Calculated properties

r2SCAN meta-GGA run on an extra V atom in amorphous Ta2N, relaxed from the largest voids, mean over sites (remark: a learned potential made the glass) finished: Bader effective charge of V at the easiest hop's saddle, positive for electron loss = 0.81 e, Bader atomic volume of V at the saddle point of the lowest-barrier jump = 11.2 Å3, magnetic moment of V at the saddle point of the jump with the lowest migration barrier = 0.3 Bohr magnetons, d_min(V–X), X = any atom, at the lowest-energy-barrier saddle point = 1.94 Å
r2SCAN meta-GGA run on substitutional V on the Ru site in amorphous Ru50Zr50, mean of the per-site values (remark: a learned potential made the glass) finished: QB(V) = 0.29 e, VB(V) = 14.7 Å3, magnetic moment of V = 0.9 Bohr magnetons, shortest interatomic distance from V = 2.36 Å